## monoclinic HfO2 (No. 14), Si substitutional on Hf, charge -1, C1 symmetry, local vibrational mode: the 2nd highest of 2, mainly a stretch of O-Si
RPBE at r2SCAN's lattice results
remark: its lab check passed, but had no case like this; may lie within the host's longitudinal optical band
harmonic vibrational frequency: 795 cm^-1

## otherwise H-terminated Si(110), band of the Si-H stretch of SiH bonded to Ge and two Si (one mode per cell) at the reacting site before the step Cl* + H* → HCl(g) (at two bonded surface atoms (Ge-Cl and Ge-H)), cell area 1.3 nm²
r2SCAN+rVV10 results
harmonic frequency: 2161 cm^-1
anharmonic wavenumber estimated from a Morse potential: 2083 cm^-1
harmonic wavenumber after deuteration (H → D): 1555 cm^-1

## hydroxylated α-Al2O3(0001), with 15.3 bridging OH per nm², band of the O-H stretch of hydrogen-bonded OH bonded to two Al (the highest in wavenumber of 3 such; one mode per cell) at the reacting site after the step O-H* + MoF6 → O-MoF5* + HF, 1.4 nm² cell
rev-vdW-DF2 results
remark: such values missed their lab check in r2SCAN+rVV10; the product may have lower forms
harmonic frequency: 3692 cm^-1

## beta-Si3N4 (P63/m), C on N's site next to a vacancy of N, charge 0, Cs symmetry, local vibrational mode: the only one, mainly a stretch of Si-C
DFT-r2SCAN results
harmonic vibrational frequency: 1217 cm^-1
harmonic LVM frequency (defect carbon as ¹³C instead of ¹²C): 1182 cm^-1
harmonic frequency with one ²⁸Si atom 1.68 Å from the defect's C replaced by ³⁰Si: 1210 cm^-1

## alpha-quartz SiO2 (P3221), interstitial H next to interstitial O, charge -1, C1 symmetry, local vibrational mode: the only one, mainly a stretch of O-H
DFT-r2SCAN results
harmonic vibrational frequency: 3846 cm^-1
harmonic vibrational frequency of the deuterated defect (H → D): 2798 cm^-1
¹⁸O-labelled mode wavenumber in the harmonic approximation (label replacing one ¹⁶O at 0.96 Å from the H of the defect): 3834 cm^-1

## diamond-cubic Ge (Fd-3m), interstitial H next to interstitial H, at the measured lattice, charge 0, Cs symmetry, local vibrational mode: the highest of 4, mainly a stretch of H-H
RPBE results
remark: the cell may be too small
harmonic vibrational frequency (64-site supercell, single k-point): 3915 cm^-1

## H-passivated Si0.5Ge0.5(100)-2×1 surface with one H atom per dimer atom, gain peak (mostly the Si-H stretch of SiH bonded to two Ge and Si) in the infrared difference spectrum (after less before, reacting groups only, field normal to the surface, 20 cm-1 line width) of the step Si-H* + Hf(NMe2)4 → Si-Hf(NMe2)3* + HNMe2, cell area 1.2 nm²
r2SCAN+rVV10 results
remark: one random arrangement of the alloy; the product may have lower forms
harmonic frequency: 2135 cm^-1